Calculated properties

When a sheet of NbMoSe4 [C2/m] (1 layer) is calculated with rVV10, the E_f is -0.58 eV/atom. We ran r2SCAN on Y5NiSe4 [I4/m] and found that its E_f is -1.73 eV/atom. We ran PBEsol on LuBiO4 [C2/c] and found that its E_f is -2.05 eV/atom. We ran MACE-MPA-0 (machine-learned potential) on Zr2Ti2N3 [C2/m] and found that its E_f is -1.59 eV/atom. When 2H-BaNiO3 [P6_3/mmc] is calculated with RPA@r2SCAN, the E_f is -1.88 eV/atom. When Y2NiGe [P2_1/m] is calculated with PET-OMat-S (machine-learned potential), the E_f is -0.70 eV/atom. We ran vdW-DF-cx on Ir4Sb4Se3S [R3] (remark: doubtful: it includes the strain energy of another functional's geometry) and found that its E_f is -0.47 eV/atom. We ran vdW-DF-cx on WMo2S5Te [Cm] (remark: doubtful: it includes the strain energy of another functional's geometry) and found that its E_f is -0.93 eV/atom. When YOs2Si2 [I4/mmm] is calculated with r2SCAN, the E_f is -0.79 eV/atom. When Co2Ir3Al5 [C2/m] is calculated with r2SCAN, the E_f is -0.84 eV/atom. We ran r2SCAN+SOC on V5Mo2 [C2/m] (remark: doubtful: it includes the strain energy of another functional's geometry) and found that its E_f is -0.09 eV/atom. When a sheet of W2MoS4Te2 [Cm] (1L) is calculated with r2SCAN+D3(BJ), the E_f is -0.60 eV/atom.